r²SCAN+rVV10 with HSE06 band edges gives a ScB2 (11-20) contact to Ba4As2O (001) (remark: this method failed a lab check: a barrier's change between two metals on one substrate) an electron barrier of -0.185 eV and a hole barrier of 1.32 eV.

r²SCAN+rVV10 with HSE06 band edges gives a NbB (001) contact to Mg4Ta2O9 (0001) (remark: this method failed a lab check: a barrier's change between two metals on one substrate) an electron barrier of 1.55 eV and a hole barrier of 4.34 eV.

r²SCAN+rVV10 with HSE06 band edges predicts that a CoPt (001) contact to NdScO3 (100) (remark: this method failed a lab check: a barrier's change between two metals on one substrate; 4f levels left out) has an electron barrier of 2.33 eV and a hole barrier of 3.79 eV.

r²SCAN with HSE06 band edges gives the HfN–InGaAs2 (110) interface (remark: this method failed a lab check: a barrier's change between two contacts on one III–V crystal; this method failed a lab check: a barrier's change between two nitrides or other such compounds on Si or Ge) an electron barrier of -0.0407 eV and a hole barrier of 0.560 eV.

r²SCAN+rVV10 with HSE06 band edges gives a Pd2Si (11-21) contact to Zn2PN3 (100) (remark: this method failed a lab check: a barrier's change between two metals on one substrate) an electron barrier of 2.02 eV and a hole barrier of 2.19 eV.

r²SCAN+rVV10 with HSE06 band edges gives Fm-3m LaH2(110) on Fd-3m MgAl2O4(100), fit 2 (remark: this method failed a lab check: a barrier's change between two metals on one substrate) an electron barrier of 1.75 eV and a hole barrier of 5.52 eV.

r²SCAN with HSE06 band edges gives the Al–GaAs (110) interface (remark: this method failed a lab check: a barrier's change between two contacts on one III–V crystal; this method failed a lab check: a barrier's change between two nitrides or other such compounds on Si or Ge) an electron barrier of 0.625 eV and a hole barrier of 0.600 eV. Measurements on Al on GaAs find a Schottky barrier for electrons of 0.83 eV (film, (001) face, 2e+17 carriers per cm³, n-type, (2x4) As-rich surface, no interfacial superstructure, I-V) and a Schottky barrier for holes of 0.62 eV (interface Fermi level above valence-band maximum).

r²SCAN+rVV10 with HSE06 band edges gives Pm-3m SrHg(100) on Fd-3m C(100) (remark: this method failed a lab check: a barrier's change between two metals on one substrate) an electron barrier of 3.98 eV and a hole barrier of 1.33 eV.

r²SCAN+rVV10 with HSE06 band edges gives a ZrGe2 (010) contact to CaSe (100) (remark: this method failed a lab check: a barrier's change between two metals on one substrate) an electron barrier of 0.442 eV and a hole barrier of 2.40 eV.

r²SCAN with HSE06 band edges gives the Er–Si (111) interface (remark: 4f levels left out) an electron barrier of 0.0986 eV and a hole barrier of 1.02 eV. When Er on Si is measured, the Schottky barrier for electrons is 0.39 eV (n-type; contact is a silicide of the listed metal) and the Schottky barrier for holes is 0.68 eV (p-type).

r²SCAN+rVV10 with HSE06 band edges gives a Ni (111) contact to Al5C3N (0001) (remark: this method failed a lab check: a barrier's change between two metals on one substrate) an electron barrier of 0.681 eV and a hole barrier of 1.62 eV.

r²SCAN+rVV10 with HSE06 band edges predicts that a Ti (10-11) contact to ZrMo2O8 (001), lattice match 2 (remark: this method failed a lab check: a barrier's change between two metals on one substrate) has an electron barrier of 0.337 eV and a hole barrier of 3.99 eV.

r²SCAN+rVV10 with HSE06 band edges predicts that the polar orthorhombic hafnia-structured HfO2 (100)–Ag (111) interface has an electron barrier of 1.71 eV.

r²SCAN+rVV10 with HSE06 band edges gives a Co2Si (001) contact to Ba3GeO (010) (remark: this method failed a lab check: a barrier's change between two metals on one substrate) an electron barrier of 0.807 eV and a hole barrier of -0.227 eV.

r²SCAN+rVV10 with HSE06 band edges predicts that a Hf3AlN (001) contact to ScAl3C3 (0001) (remark: this method failed a lab check: a barrier's change between two metals on one substrate) has an electron barrier of 0.246 eV and a hole barrier of 0.484 eV.

r²SCAN+rVV10 with HSE06 band edges predicts that an Ag (111) contact to WSe2 (0001) (remark: this method failed a lab check: a barrier's change between two metals on one substrate) has an electron barrier of 0.417 eV and a hole barrier of 0.998 eV.

r²SCAN+rVV10 with HSE06 band edges predicts that a V3Sb (110) contact to Sb2Se3 (100) (remark: this method failed a lab check: a barrier's change between two metals on one substrate) has an electron barrier of 0.690 eV and a hole barrier of 0.651 eV.

r²SCAN+rVV10 with HSE06 band edges gives a TaN (11-20) (P-6m2) contact to c-BN (110) (remark: this method failed a lab check: a barrier's change between two metals on one substrate) an electron barrier of 3.90 eV and a hole barrier of 1.89 eV.

r²SCAN+rVV10 with HSE06 band edges predicts that monolayer SnS on ZrC(100) (remark: the sheet didn't stay whole; this method failed a lab check: a barrier's change between two contacts, against spectra) has an electron barrier of 1.21 eV and a hole barrier of 0.923 eV.

r²SCAN with hybrid band edges gives Al0.9Lu0.1O1.5 on GaN (remark: a learned potential made the glass; this method failed a lab check: barrier for electrons) an electron barrier of 2.38 eV.

r²SCAN+rVV10 with HSE06 band edges gives Ag(001) on ZrO2(210) (polar orthorhombic hafnia structure) an electron barrier of 2.00 eV.

r²SCAN+rVV10 with HSE06 band edges predicts that a TiSe (10-10) contact to YTaO4 (11-1) (remark: this method failed a lab check: a barrier's change between two metals on one substrate) has an electron barrier of 0.923 eV and a hole barrier of 4.71 eV.

r²SCAN+rVV10 with HSE06 band edges gives a Cr3Si (100) contact to Ca2ZnN2 (001) (remark: this method failed a lab check: a barrier's change between two metals on one substrate) an electron barrier of 0.758 eV and a hole barrier of 0.841 eV.

r²SCAN+rVV10 with HSE06 band edges predicts that the V2O5 (001)–Pt (001) interface has an electron barrier of 0.542 eV.

r²SCAN with hybrid band edges predicts that Al0.5Sc0.5O0.91N0.39 on GaN (remark: a learned potential made the glass; this method failed a lab check: barrier for electrons) has an electron barrier of 1.36 eV.

r²SCAN with HSE06 band edges predicts that LaSi2 on GaP(001) (remark: this method failed a lab check: a barrier's change between two contacts on one III–V crystal; this method failed a lab check: a barrier's change between two nitrides or other such compounds on Si or Ge) has an electron barrier of 1.44 eV and a hole barrier of 0.793 eV.

r²SCAN+rVV10 with HSE06 band edges predicts that R-3m PdCoO2(0001) on P213 RuSi(100) (remark: this method failed a lab check: a barrier's change between two metals on one substrate) has an electron barrier of 0.419 eV and a hole barrier of 0.277 eV.

r²SCAN+rVV10 with HSE06 band edges gives the BaF2 (110)–Ag (111) interface an electron barrier of 4.20 eV.

r²SCAN+rVV10 with HSE06 band edges predicts that a CoSi (100) contact to TiO2 (100) (P42/mnm) (remark: this method failed a lab check: a barrier's change between two metals on one substrate) has an electron barrier of 0.456 eV and a hole barrier of 2.92 eV.

r²SCAN+rVV10 with HSE06 band edges predicts that a fcc Co (100) contact to SrO (100) (remark: this method failed a lab check: a barrier's change between two metals on one substrate) has an electron barrier of 1.84 eV and a hole barrier of 2.94 eV.

r²SCAN+rVV10 with HSE06 band edges gives a Pt (100) contact to RbHgF3 (100) (remark: this method failed a lab check: a barrier's change between two metals on one substrate) an electron barrier of 0.848 eV and a hole barrier of 1.38 eV.

r²SCAN with HSE06 band edges predicts that the Au–CdTe (110) interface (remark: this method failed a lab check: a barrier's change between two contacts on one III–V crystal; this method failed a lab check: a barrier's change between two nitrides or other such compounds on Si or Ge) has an electron barrier of 0.315 eV and a hole barrier of 0.928 eV. In experiments on Au on CdTe, the Schottky barrier for electrons is 0.6 eV (300 K, vacuum cleaved, photoresponse) and the Schottky barrier for holes is 0.73 eV (interface Fermi level relative to valence-band maximum).